Calculated properties

## amorphous InGaZnO4 with a low mass density of 4.75 g cm⁻³, Zn atom (bonded to 4 O; 3.95 Å from the defect) at an O vacancy holding one H (charge +1; as H on metal; the missing O was bonded to 2 In and 1 Ga; nearest metals Ga at 1.9 Å, In at 2.4 Å, In at 2.9 Å, Zn at 3.3 Å and Zn at 4.0 Å)
r²SCAN results
remark: such values missed their lab check; a learned potential made the glass
⁶⁷Zn NMR quadrupolar coupling parameter C_Q: 18.2 MHz
η_Q: 0.77

## wurtzite Al0.83Sc0.17N with Y on 12.5% of the cation sites, stress-free, one quasi-random Al34Sc8Y6N48 cell, single domain
r2SCAN+rVV10 results
remark: not checked against measurements
elastic stiffness coefficient c11 (Voigt notation): 291 GPa
elastic stiffness coefficient c12 (Voigt notation): 148 GPa
elastic stiffness coefficient c13 (Voigt notation): 127 GPa
elastic stiffness coefficient c33 (Voigt notation): 230 GPa
elastic stiffness coefficient c44 (Voigt notation): 96 GPa

## elementary step CH3C(O)CCHC(CCH)CH(CH)CH2* + * → CH3C(O)CCHC(CCH)CH(C)CH2* + H* on Ru(10-15)
rev-vdW-DF2 results
remark: this method missed its lab check
energy barrier for the surface reaction from the adsorbed initial state: 0.41 eV

## isolated neutral Y–Pt atom pair, lowest electronic state found, relative to the separate atoms
scalar-relativistic MP2 results
remark: not checked against measurements
interatomic potential energy U(r) at r = 0.35 Å: 10279.5 eV
interatomic potential energy U(r) at r = 0.4 Å: 7077.1 eV
interatomic potential energy U(r) at r = 0.8 Å: 652.0 eV
interatomic potential energy U(r) at r = 0.9 Å: 391.9 eV
interatomic potential energy U(r) at r = 1 Å: 237.5 eV

## freestanding GaN thin film with (10-10) orientation and 2 cation layers derived from the wurtzite structure (P63mc), bare
r2SCAN+rVV10 results
remark: this method missed its lab check; the film left that phase as it relaxed, and what it became depends on the search
(d_1,2 − d_bulk)/d_bulk for cation planes numbered from the surface (mean over both sides of the slab): -5.0 %

## siloxane-bridged (0001) surface of α-quartz SiO2, initially bare, after substitution of 2 Cl for each of 3.5 O atoms per nm², reaction O(surface) + Cl2(g) → 2 Cl(surface) + 1/2 O2(g), 1.44 nm² cell
rev-vdW-DF2//r2SCAN+rVV10 results
remark: not checked against measurements; a rebuilt layer, which a real surface needn't reach
mean energy of reaction for building up this coverage from zero: 0.70 eV

## the gas-phase dissociative ionization e⁻ + Sb(vinyl)Cl2 → SbCl2 + C2H3⁺ + 2 e⁻
r2SCAN-D4//ωB97X-D3(BJ) results
remark: not checked against measurements
thermochemical threshold at 0 K: 11.35 eV

## c-boron arsenide, Sn substitutional on As, charge -1, no free-carrier scattering, 1e20 defects/cm³
HSE06 (partly with r2SCAN force constants) + T-matrix and Boltzmann transport results
remark: the same calculation in r2SCAN missed its lab check on dopants that give free carriers
mean rate of pure mass-difference scattering of phonons by defects at 1.5 THz: 0.083 ns⁻¹
mean rate of pure mass-difference scattering of phonons by defects at 2 THz: 0.31 ns⁻¹
mean rate of pure mass-difference scattering of phonons by defects at 3 THz: 2.7 ns⁻¹
mean rate of pure mass-difference scattering of phonons by defects at 4 THz: 24 ns⁻¹
mean rate of pure mass-difference scattering of phonons by defects at 6 THz: 27 ns⁻¹
mean rate of pure mass-difference scattering of phonons by defects at 8 THz: 25 ns⁻¹

## bare Pt(111), reaction HfCpCl3 → C5H4Cl3Hf* + H* (by C-H scission; HfCpCl3 = trichloro(cyclopentadienyl)hafnium), 1.07 nm² cell, gas at 10 Pa
transition-state theory on rev-vdW-DF2//r2SCAN+rVV10 results
remark: this method missed its lab check on sticking probabilities; its electronic state is in doubt; with estimated vibrations
log10 of the rate constant from the adsorbed state in s⁻¹ at 250 °C: 6.5

## gas-phase dissociation Y(tBu)Cl2⁺ → YCl2 + tBu⁺
ωB97M-V//ωB97X-D3(BJ) results
remark: not checked against measurements
0 K dissociation energy: 1.89 eV

## m-phase ZrO2 (P21/c) containing aluminum at 6.25% and tantalum at 6.25% of all cations, stress-free, one quasi-random Zr28Al2Ta2O64 cell
r²SCAN results
remark: not checked against measurements
energy relative to the polar o-phase (Pca2_1): -49.5 meV per formula unit

## a-HfO2 with an OH site density of 6.7 sites/nm², reaction [C6H5S]* + HfCp(NMe2)3 → NMe2* + [C6H5S]Hf(C5H5)(NMe2)2 (HfCp(NMe2)3 = (cyclopentadienyl)tris(dimethylamido)hafnium) at a full inhibitor layer of benzenethiol (bound by PhSH + OH* → C6H5S* + H2O; 4.2 per nm²), 1.19 nm² cell
optB88-vdW//r2SCAN+rVV10 results
remark: not checked against measurements; one patch of a glass that a learned potential made
adsorbed-product state energy with respect to the isolated reactants: -0.90 eV
reaction energy from the separated reactants to the separated products: 0.15 eV

## methylated silica glass (SiCOH) with equal numbers of methyl groups and Si atoms (simulation cell Si22C22O33H66), reaction Si-O + HBr → Si-Br + H-O of one molecule with one Si-O bond, at one 1.63 Å bond picked as typical, with the attacked Si bonded to 3 O and 1 C, and the leaving O to 2 Si at an angle of 133° to the bond
r2SCAN+rVV10 results
remark: barely checked against measurements; the glass is a bond-switching model; probably about 0.2 eV too low, to judge by coupled cluster on molecules
reaction barrier measured from the free molecule and the empty glass: 1.21 eV
activation barrier ΔE‡ referenced to the molecule's most stable precursor state at the bond: 1.18 eV

## elementary step CH3N* + * → CH3* + N* on W(110)
harmonic transition-state theory on optB88-vdW//rev-vdW-DF2 results
remark: the same calculation in rev-vdW-DF2 missed its lab check on barriers
lg(k_fwd/s⁻¹) at 200 °C: -2.7
lg(k_fwd/s⁻¹) at 300 °C: 0.1
lg(k_fwd/s⁻¹) at 400 °C: 2.1
log10 of the site-normalized backward rate constant in s⁻¹ at unit coverages, 300 °C: -4.4

## gas-phase dissociative electron attachment e⁻ + B(OMe) → B⁻ + OCH3
ωB97M-V//ωB97X-D3(BJ) results
remark: not checked against measurements
thermochemical threshold at 0 K: 5.99 eV

## Si(100)-(2×1) with coadsorbed OH and H (one pair per dimer, all OH along one edge of the dimer row), band of the Si-O stretch of O bonded to Hf and Si (mixed with the Hf-O stretch of O bonded to Hf and Si; one mode per cell) at the reacting site after the step O-H* + HfCl4 → O-HfCl3* + HCl, 1.2 nm² cell
r2SCAN+rVV10 results
remark: the product may have lower forms
band position (harmonic approximation): 961 cm^-1
harmonic wavenumber ν̃ of the deuterated analogue (D instead of H): 963 cm^-1

## MoO2(acac)2 adsorbed on Mo(111), acac: acetylacetonate
optB88-vdW//rev-vdW-DF2 results
remark: the same calculation in rev-vdW-DF2 missed its lab check; some starts fell apart, so it may be short-lived
ΔE_ads (negative for stable adsorption): -6.75 eV
formation energy ΔE_f with respect to solid molybdenum and gaseous CH4, H2O and H2: 2.88 eV

## cubic ordered Mg0.5Cd0.5Ag (Fm-3m, No. 225)
PBEsol results
remark: not checked against measurements
(ħω_p)²: 74.7 eV²

## adsorbate-free, TiO2-terminated (001) slab of tetragonal SrTiO3, etch step *Ti + *OH + HCl(g) → *Ti-Cl + H2O(g) (HCl turning OH into H2O, with its Cl going to Ti; once the site has reacted with 1 HCl), 1.21 nm² cell
RPBE//r2SCAN+rVV10 results
remark: not checked against measurements
reactant adsorption energy before reaction (negative means binding): -0.31 eV
reaction energy from the separated reactants to the separated products: -0.01 eV
reaction energy from the separated reactants to the separated products, at the best site found: 0.02 eV
reaction energy with products still adsorbed, relative to the separated reactants: -0.41 eV

## Cl on the O site of o-Hf0.5Zr0.5O2 sandwiched between TiN(111) electrodes having 5.6 more O per nm², 1.6 Å from the electrode's outer plane at interface 2, at a site bonded to 3 Ti + 1 Zr, 6.3×10¹³ per cm²
LAK results
remark: one site in one model; the oxide holds a little charge at the Fermi level; only its sign was checked against measurements
electron barrier shift (positive for an increase in effective work function): -0.10 eV

## bare Ge(100), with buckled dimers (p(2×2)), etch step CH2F2(g) → CH2F (on 1 Ge) + F (on 1 Ge) (CH2F2 breaking its C-F bond), 1.28 nm² cell
rev-vdW-DF2//r2SCAN+rVV10 results
remark: not checked against measurements
E_ads of the reactant (negative if bound): -0.26 eV
product energy minus the sum of the isolated reactant energies: -1.37 eV

## gas-phase dissociation SnMe3(GeH3) → SnMe3 + GeH3
PBE0-D3(BJ)//ωB97X-D3(BJ) results
remark: not checked against measurements
bond dissociation energy at 0 K: 2.77 eV

## gas-phase reaction SiH3N(C(CH3)(NCH(CH3)2))(CH(CH3)2) → CH3CH(CH3)NC(CH3)NC(CH3)CH3 + SiH4
transition-state theory on ωB97M(2)//PBE0-D3(BJ) with Lindemann falloff results
remark: the same calculation in ωB97M-V missed its lab check on main-group rates
log10 of the rate coefficient in s⁻¹ at 300 °C with N2 as bath gas at 100 Pa: -8.6

## (0001)-oriented β-Si3N4 with surface concentrations of 6.0 × 10¹⁴ NH2/cm² and 6.0 × 10¹⁴ NH/cm², N atom (in BCl2H5HfN3; bonded to 2 H and Hf) of the adsorbed product of the step Hf-N-H* + BCl3 → Hf-N-BCl2* + HCl (earlier: HfCl4 binds at N-H and loses Cl as HCl, then NH3 replaces the grafted group's Cl with NH2, releasing HCl (three times)), coverage 0.67 per nm²
r2SCAN on r2SCAN+rVV10 geometries results
remark: the product may have lower forms
ground-state Bader charge of N: -1.38 e
Bader charge of N with the core hole (hole charge included): -1.25 e
core-hole-induced increase in the adsorbate's Bader electron count (overestimates CT): 0.19